First-principles data

Task: estimate the HSE06 result for a V_O-V_O pair in A-type La2O3 (charge -2, spin 1, on the O site with 6 La at a mean 2.73 Å and the O site with 4 La at a mean 2.39 Å, about Cs symmetry, nucleus: La with 7 O at 2.32 to 2.74 Å, 6.64 Å from the atom with the most spin, mean of 2 alike) (remark: hardly checked against measurements for such a metal; the orbital term is left out, and may be large; the isotropic part lacks core polarization).
Answer: ¹³⁹La Fermi contact hyperfine coupling 9.71 MHz and anisotropic HF constant b of ¹³⁹La (defined by A∥ = a + 2b) -0.16 MHz